Calculated properties

With revPBE, we obtain for tetragonal TiNb2N3 (P4/mmm, #123) an average DOS within approximately ±0.4 eV of the Fermi level of 0.480 states/eV per atom.
Calculations on Zr3Ti5Si8 (Pmm2) (at 4 GPa) with r2SCAN yield an average DOS within approximately ±0.4 eV of the Fermi level of 0.508 states/eV per atom.